| Crystal | Case | Functional | Remark | Energy relative to P on the surface [eV] |
|---|---|---|---|---|
| subsurface interstitial P under the Ni-terminated δ-Ni2Si(100) surface | axes b < a < c, 1.9 P atoms/nm², most stable site up to 2.15 Å deep | BEEF-vdW on rescaled rev-vdW-DF2 geometries | the same calculation in rev-vdW-DF2 missed its lab check on pure metals; a host atom moved far off its site | 1.05 |